DFT results

| Crystal | System | Theory | Remark | Isotropic part of the ¹H hyperfine tensor [MHz] | Principal hyperfine parameter A<sub>ii</sub> of ¹H (smallest in magnitude) [MHz] | Principal value of A(¹H) with the second-largest magnitude [MHz] | Largest-magnitude principal value of the ¹H hyperfine tensor [MHz] |
|---|---|---|---|---|---|---|---|
| amorphous InGaZnO4 of low density (5.24 g/cm³) | H atom (neighbours Zn at 1.57 Å (which has 2 O), In at 2.08 Å (4 O); nearest O at 2.75 and 2.81 Å) at an O vacancy with one H 3.8 Å away (charge 0; as H on metal; the missing O was bonded to 1 In and 2 Zn; the metals nearest to the vacant site are Zn at 1.8 Å, In at 1.9 Å, Zn at 2.1 Å, Zn at 2.5 Å and Zn at 3.2 Å) | HSE06 on r2SCAN geometries | not checked against measurements; a learned potential made the glass; this form is never the stable one in HSE06 | 3.9 | 3.0 | 3.4 | 5.2 |